Computed values

Q: What does DD-RSH-CAM give for ordered In0.75Al0.25P0.625As0.375 in #1?
A: The calculated widest band gap in the vicinity of the Fermi level is 1.303 eV and the calculated gap between the highest occupied and lowest unoccupied levels is 1.303 eV.

Task: estimate the OFR2 result for Au_Sc (site 1 of 2) in scandium(III) sulfide in #70 (sublattice concentration 1/16) (remark: doubtful: it includes the strain energy of another functional's geometry).
Answer: energy of substitution 6.3 eV